Simulation summary

Compound & Symmetry & Case & Functional & Remark & Result \\
\hline
In-Ga-O in the amorphous phase (In:Ga at. ratio 1:5) & - & In atom (bonded to 6 O; 3.80 Å from the defect) at an O vacancy (charge 0; the missing O was bonded to 3 Ga; nearest metals Ga at 1.5 Å, Ga at 2.0 Å, Ga at 2.1 Å, In at 3.5 Å and Ga at 3.7 Å) & DFT (r2SCAN) & such values missed their lab check, which had only other elements; a learned potential made the glass & ¹¹⁵In NQCC (C_Q) 253 MHz; EFG asymmetry parameter η 0.88 \\
oxygen vacancy near the interface between HfO₂ and Ga-terminated GaAs(001) & - & 4.4 Å into the amorphous HfO2 from interface 2, the lower cation-terminated (001) face of GaAs against HfO2, at a site bonded to 3 Hf & TASK & one site in one model; a lower structure may be missing; the same calculation in HSE06 missed its lab check & E(+2/+1) − EV, with EV of GaAs 1.31 eV \\
Ti–N bond-breaking step in wet etching of surface-oxidized titanium nitride by aqueous H₂O₂ (Ti(OH)₃-NHTi(OH)₃ cluster, no O–O scission) & - & 3 further explicit waters, etchant at 1 mol/L, a path on which the metal first binds the new group & ωB97M-V/C-PCM//B3LYP-D4 & this method missed its lab check; the metal has fewer neighbors than in many solids, so may react far more easily than its film; the metal may hold too few waters; ωB97M-V's barriers on metals are below measured ones; forms with a further bridge, which can be much lower, were left out & largest free energy barrier at 25 °C measured from the reactants or any preceding minimum 23.0 kJ/mol; log10 of the Eyring rate constant per bond (s⁻¹) at 25 °C and 1 M etchant 8.8 \\
reaction MoCp2Cl2* → MoCpCl2* + (Cp)* on Mo(110) precovered with 5.7 CH3 per nm² & - & 1.75 nm² cell & harmonic transition-state theory on RPBE//rev-vdW-DF2 & any barrier to entering the layer is left out; no saddle, and the path may rise further; may be too fast, as any rise to the separated fragments isn't counted & log10 of the probability of reaction per impinging gas molecule at 300 °C, provided the layer does not block it -17.6 \\
near-interface W vacancy in the amorphous HfO₂/monolayer WS₂ stack & - & 3.1 Å into the monolayer WS2 from interface 2, at a site bonded to 6 S & HISS & one site in one model; shallow levels aren't counted; includes a wider rearrangement of the stack; the carrier is trapped on other atoms nearby & charge state of lowest formation energy for EF at the WS₂ monolayer VBM 3 e; stable charge state with the Fermi level at the conduction band minimum of monolayer WS₂ -3 e \\
normal Si-Si bond close to the SiO₂/Si₀.₅Ge₀.₅(001) interface, with the Si₀.₅Ge₀.₅ relaxed & - & 0.7 Å into the Si0.5Ge0.5 from interface 2, total charge 0, reaction: Si-Si + H2O → Si-OH + H-Si & hybrid DFT (HSE06) & one path at one site in one model; not checked against measurements & relative energy of the initial state (zero: separated neutral site and H₂O gas molecule) 0.26 eV; transition-state energy relative to the isolated neutral site and gas-phase H₂O 2.14 eV; energy change from the isolated neutral site and gaseous H₂O to the final state 0.55 eV \\
a-InGaZnO₄ at a low density of 5.24 g/cm³ & - & O atom (neighbours Ga at 1.86 Å (which has 3 O), Zn at 1.99 Å (4 O), In at 2.09 Å (5 O); 2.78 Å from the defect) at an O vacancy (charge 0; the missing O was bonded to 2 Ga and 1 Zn; nearest metals Ga at 1.3 Å, Ga at 1.5 Å, Zn at 3.1 Å, Ga at 3.9 Å and In at 3.9 Å) & LAK on r²SCAN geometries & such values missed their lab check; a learned potential made the glass & ¹⁷O quadrupolar coupling constant C_Q 5.12 MHz; EFG asymmetry parameter η 0.27 \\
N on O's site near the interface of amorphous SiO2 on amorphous InGaZnO4 & - & 3.0 Å into the amorphous InGaZnO4 from interface 1 & HISS & one site in one model; a metastable level in HSE06; the glass itself may hold the carrier; includes a wider rearrangement of the stack; an unsure charge correction; its depth differs with its charge; the same calculation in HSE06 missed its lab check & thermodynamic transition level ε(+4/+3) relative to the valence band maximum of amorphous InGaZnO₄ 3.29 eV; thermodynamic transition level ε(+3/+2) relative to the valence band maximum of amorphous InGaZnO₄ 3.05 eV \\
aqueous-phase [Ba(C₄H₄O₆)(H₂O)₆] & - & distorted tricapped trigonal prismatic, singlet, ligand bound by 2 alcohol OH and 1 carboxyl O, protonated at coordinated alcohol O ×2; ligand, in any protonation state: L-tartrate & ωB97M-V/SMD//B3LYP-D4 with no outer waters & - & HOMO energy -9.670 eV; LUMO eigenvalue (state may have diffuse character) 0.321 eV; continuum solvation energy -353.0 kJ/mol; electric dipole moment 30.81 D \\
Al₈SbAs₇ & F4̄3m & P interstitial (Pᵢ), an ordered alloy & DD-RSH-CAM & a lower state may be missing; the guest may have taken a host atom's site; a charge may not be stable; this method missed its lab check & E(+/3+) - E_VBM 0.12 eV; E_CBM - E(+/3+) 1.66 eV \\
bare Ni(111) & - & ordered monolayer of the phosphonic acid C6H7O3P (R-PO(OH)2 → RPO3* + H2, R = phenyl), 4.81 molecules per nm², 2 per cell & optB88-vdW on rev-vdW-DF2 geometries & not checked against measurements; noisy by about 0.05 eV & work function of the surface without the monolayer 5.38 eV \\
ferroelectric o-phase (Pca21) HfO₂ (111) layer between two grounded Ru (0001) contacts & - & 6 cation planes thick, hcp Ru strained to fit the film, abrupt single-domain model, polarization counted from cubic fluorite, with 1/2 N added for each outermost cation at its top interface, polarized away from the top interface & r²SCAN+rVV10 & not checked against measurements & change in the top electron barrier on going from the stoichiometric to the off-stoichiometric interface 0.37 eV \\
the gas-phase oxidative addition Ir(Me-amd)(CO)2 + Si2H6 → Ir(Me-amd)(SiH3)2(CO)2 & - & Me-amd: N,N'-dimethylacetamidinate & ωB97X-D3(BJ) & - & Hirshfeld charge q_Ir in reactant 1 0.06 e; reactive silicon–silicon bond length in the second reactant 2.33 Å; Mayer bond order of the reacting Si–Si bond in the second reactant 0.95; q_Hirshfeld(Si) at the reaction site in reactant 2 0.2 e \\
Zn2SnO4 (P4122) with Ge on 6.25% of the Zn sites (1.5×10²¹ cm⁻³) & - & periodic array of neutral dopants, site beside 4 O, at the undoped r2SCAN lattice, site symmetry 2, no spin-orbit coupling & LAK on r²SCAN geometries & not checked against measurements; another form is close in energy, and other methods may prefer it & calculated centre of gravity of the impurity band in the band gap above the top of the valence band 1.85 eV; calculated offset from the valence band maximum to the bottom of the in-gap dopant band 1.37 eV; calculated upper edge of the in-gap impurity band relative to the VBM 1.94 eV; fractional occupancy f of the in-gap impurity band 100 %; Ge site-projected character of the impurity band (IB) within the bandgap 29 %; in-gap IB weight on the NN atoms of Ge 45 % \\
reaction Ni(dmap)2* → Ni(dmap)* + dmap* on Al-terminated Ni2Al3(10-11) & - & dmap: 1-dimethylamino-2-propoxide & RPBE//rev-vdW-DF2 & - & activation energy from the adsorbed reactant 0.45 eV; ETS − E(gas-phase reactant) -2.98 eV \\
the product complex of the gas-phase ligand exchange PtF6 + BCl3 → PtClF5 + BCl2F & - & triplet & r²SCAN-D4//ωB97X-D3(BJ) & not checked against measurements; strong spin-orbit coupling is left out & H − H(separated reactants) at 298 K -193.0 kJ/mol \\